Computed values

Q: What does DFT (PBEsol) give for an ultrathin sheet of ordered W0.5Mo0.5Se2 (both in-plane lattice constants changed by +2%)?
A: The lowest Γ-point phonon frequency excluding acoustic modes (imaginary reported as negative) is 97.91 cm^-1.

Task: estimate the Stillinger-Weber (force field) result for Hg2ZnSe3 (I-4m2, no. 119).
Answer: lowest Γ-point phonon frequency excluding acoustic modes (imaginary reported as negative) 52.80 cm^-1

Q: What does DFT (PBE) give for ordered Nb0.5Ta0.5Mo (Fm-3m, no. 225)?
A: The lowest Γ-point phonon frequency excluding acoustic modes (imaginary reported as negative) is 182.5 cm^-1.

Task: estimate the DFT (PBE) result for NaLiSe (F-43m, no. 216) (-1.5% biaxial strain parallel to (001)).
Answer: lowest Γ-point phonon frequency excluding acoustic modes (imaginary reported as negative) 193.3 cm^-1 and one-third of the trace of the high-frequency dielectric tensor 4.069

Task: estimate the PBEsol+D3(BJ) result for CdZnAsI (R3m, no. 160).
Answer: lowest Γ-point phonon frequency excluding acoustic modes (imaginary reported as negative) 37.10 cm^-1

Q: What does PET-OMAD-S (machine-learned potential) give for HfZr2N3 (P-6m2)?
A: The lowest Γ-point phonon frequency excluding acoustic modes (imaginary reported as negative) is 71.45 cm^-1.

Q: What does PET-OMat-S (machine-learned potential) give for CdNi2O4 (I41/a)?
A: The lowest Γ-point phonon frequency excluding acoustic modes (imaginary reported as negative) is 110.5 cm^-1.

Q: What does SevenNet-l3i5 (machine-learned potential) give for Ba3ZrRuSnO9 (Amm2, no. 38)?
A: The lowest Γ-point phonon frequency excluding acoustic modes (imaginary reported as negative) is -98.70 cm^-1.

Q: What does DFT (LDA) give for SnPbSSe (P3m1, no. 156)?
A: The lowest Γ-point phonon frequency excluding acoustic modes (imaginary reported as negative) is 40.89 cm^-1.

Q: What does PET-OMat-S (machine-learned potential) give for ordered Hf0.25Zr0.75 (Pmmm, no. 47)?
A: The lowest Γ-point phonon frequency excluding acoustic modes (imaginary reported as negative) is 66.67 cm^-1.

Q: What does PET-MAD-S 1.6 (machine-learned potential) give for ordered NaAgSe0.5Te0.5 (P4mm, no. 99)?
A: The lowest Γ-point phonon frequency excluding acoustic modes (imaginary reported as negative) is 50.23 cm^-1.

Q: What does CHGNet 0.3.0 (machine-learned potential) give for L10 NiPt (P4/mmm, no. 123)?
A: The lowest Γ-point phonon frequency excluding acoustic modes (imaginary reported as negative) is 115.3 cm^-1.

Task: estimate the MACE-MPA-0 (machine-learned potential) result for Ti3V2Ge3 (P63/mcm, no. 193).
Answer: lowest Γ-point phonon frequency excluding acoustic modes (imaginary reported as negative) 96.87 cm^-1

Task: estimate the PET-OMAD-S (machine-learned potential) result for InGaSe2 (P4/mmm) (+1.5% biaxial strain in the (001) plane).
Answer: lowest Γ-point phonon frequency excluding acoustic modes (imaginary reported as negative) 36.83 cm^-1

Q: What does DFT (PBE) give for SrBe3O4 (P-62c, no. 190)?
A: The lowest Γ-point phonon frequency excluding acoustic modes (imaginary reported as negative) is 95.02 cm^-1, the one-third of the trace of the high-frequency dielectric tensor is 3.140, the direction-averaged n(0) is 1.772 and the optical anisotropy Δn (n_e − n_o) is 0.017.

Task: estimate the DFT (r2SCAN) result for cubic perovskite yttrium orthoaluminate.
Answer: lowest Γ-point phonon frequency excluding acoustic modes (imaginary reported as negative) -64.78 cm^-1